When the (100) face of CoNiB₂ in Pmn2₁ (film 8.9 angstroms in thickness) is calculated with MACE-MPA-0 (machine-learned potential), the surface formation energy is 2.64 J m-2.
When BaSr₃Sc₂Nb₂O₁₂ in P4mm is calculated with DFT-PBE, the atomic volume is 13.8 Å^3/atom.
When Mn₃Co₃Si₂ in R3̄m is calculated with DFT-PBE, the enthalpy of formation is -0.26 eV/atom.
We ran DFT-r2SCAN on tetragonal yttrium dicarbide and found that its density of electronic states g(E) within roughly 0.2 eV on either side of the Fermi level is 0.246 states/eV per atom and its average Fermi velocity is 9.544 10⁵ m/s.